Simulation summary

[G0W0@ωB97X-D3(BJ)//ωB97X-D3(BJ)] gaseous Ru(CO)4(SMe2), name: tetracarbonyl(dimethyl sulfide)ruthenium (remark: not checked against measurements): binding energy of occupied level 19 (counted from the highest, with levels of like energy grouped) = 34.2 eV
[HSE06 + one-dimensional multiphonon theory] alpha-alumina, pair made of a vacant oxygen site and substitutional carbon on the aluminum site, net magnetization 1 μB (q = +2), 0 μB (q = +1) (remark: one charge is never the lowest (negative U); a lower electronic state was found; one vibration describes it poorly; such values missed their lab check badly, and real capture can be far faster): direct multiphonon capture cross-section at 300 K (hole capture at charge +1) = 8.9e-19 cm², direct multiphonon capture cross-section at 150 K (hole capture at charge +1) = 1.2e-19 cm², direct multiphonon capture cross-section at 450 K (hole capture at charge +1) = 2.2e-18 cm², direct multiphonon capture coefficient at 300 K (hole capture at charge +1) = 7.1e-12 cm³/s, activation energy of the capture cross-section near 300 K (hole capture at charge +1) = 0.06 eV
[r2SCAN+rVV10//rev-vdW-DF2] reaction Ru(cymene)(tmm)* → Ru(cyclo[C(C(CH3)2)CHCHC(CH3)CHCH])(tmm)* + H* on Ru(0001) precovered with 3.8 NH per nm², 1.59 nm² cell, cymene: p-cymene, tmm: trimethylenemethane (remark: the same calculation in rev-vdW-DF2 missed its lab check on clean surfaces' barriers): activation barrier from the adsorbed reactant = 0.37 eV, energy of the transition state less that on the clean surface, both relative to the gas = 1.07 eV
[HISS] interstitial H at the interface between SiO₂ and Si₀.₅Ge₀.₅(001) strained to the Si lattice, 1.1 Å into the amorphous SiO2 from interface 2, bonded to 1 O at charge +1, bonded to 1 Si at charge -1, Fermi level at the VBM of Si0.5Ge0.5, against H2 molecules (remark: one site in one model; not checked against measurements): formation energy (charge +1) = 0.87 eV, formation energy (charge -1) = 1.73 eV
[optB86b-vdW on r2SCAN geometries] niobium disilicide [P6₂22], Ni impurity, Δμi ≤ 0 and vacancy E_f ≥ 0 as the only bounds on the rich limits, no limits from other compounds (remark: the same calculation in r2SCAN missed its lab check; this route is in doubt): equilibrium activation energy of diffusion by Nb vacancies, from its most stable site (Nb-rich) = 10.13 eV, equilibrium activation energy of diffusion by Nb vacancies, from its most stable site (Si-rich) = 6.29 eV
[r2SCAN] rutile titanium dioxide [P4₂/mnm], substitutional vanadium on the titanium site, net magnetization 0 μB (q = +1), 1 μB (q = 0) (remark: depends on the cell's size; such energies were too low in their lab check): vertical photoionization energy (electron release from charge 0) = 1.79 eV
[r2SCAN] SiC [F-43m], interstitial N at the C core of the 90° Shockley partial, Burgers vector 1/6⟨112⟩, line along ⟨110⟩, glide plane (111), core structure: glide set, with the double-period reconstruction, one defect per 12.3 Å of line (remark: not checked against measurements): transition level above the bulk valence band (+1/0, at the core) = 0.91 eV, transition level above the bulk valence band (+3/+1, in the bulk) = 0.54 eV, transition level above the bulk valence band (+1/0, in the bulk) = 0.74 eV
[binary-encounter-Bethe (BEB) theory on G0W0 levels//ωB97X-D3(BJ)] gaseous TiO, name: titanium monoxide (remark: not checked against measurements): total electron-impact ionization cross section at 8 eV = 0.231 Å², total electron-impact ionization cross section at 10 eV = 0.772 Å², total electron-impact ionization cross section at 12 eV = 1.33 Å², total electron-impact ionization cross section at 15 eV = 2.39 Å², total electron-impact ionization cross section at 20 eV = 3.70 Å², total electron-impact ionization cross section at 30 eV = 5.13 Å²
[r2SCAN+rVV10 with PBEsol's Born charges and ε∞] Ruddlesden-Popper Sr₄Ti₃O₁₀ in which potassium occupies 2 of the Sr sites and tantalum occupies 2 of the Ti sites in each 2-formula-unit cell, lowest-energy arrangement found, stress-free, space group C2, axes of the ideal Ruddlesden-Popper cell with a ≤ b, single domain at 0 K, clamped strain (remark: this method missed its lab check; the Ruddlesden-Popper cell can't hold tilts that may lower it; the cell is polar, so this may be a frozen ferroelectric's response): lowest principal static permittivity = 19.8, middle principal static permittivity = 114, highest principal static permittivity = 115
[transition-state theory on CCSD(T)//PBE0-D3(BJ)] gas-phase reaction IrCl3 + NH3 → IrCl2(NH2) + HCl (remark: not checked against measurements; the program warned about an electronic state; a large T1 diagnostic; the products need a change of spin; the barrier from the reactants' complex may be much higher): log10 of the rate per molecule in s⁻¹ under 100 Pa of the co-reactant (200 °C) = 1.5, log10 of the rate per molecule in s⁻¹ under 100 Pa of the co-reactant (300 °C) = 1.8, log10 of the rate per molecule in s⁻¹ under 100 Pa of the co-reactant (400 °C) = 2.0
[HISS] monoclinic hafnium oxide [P2₁/c], pair made of interstitial hydrogen and substitutional niobium on the hafnium site, net magnetization 1 μB (q = +1), 0 μB (q = 0), metastable geometry for q = +1 (remark: a lower electronic state was found; one vibration describes it poorly; the host also self-traps holes; such values missed their lab check): emission width at 0 K (hole capture at charge 0) = 0.58 eV
[RPBE on r2SCAN+rVV10 geometries] ferroelectric o-phase (Pca21) ZrO₂ (001) layer between two grounded Nb (110) contacts, monodomain film of 8 cation layers, body-centered cubic niobium strained to match it, abrupt interfaces, cubic fluorite as the nonpolar reference (remark: the same calculation in r2SCAN+rVV10 missed its lab check; includes any change in the interface's bonding): change in the electron barrier on polarization switching (pointing away from the electrode minus toward it) = 0.17 eV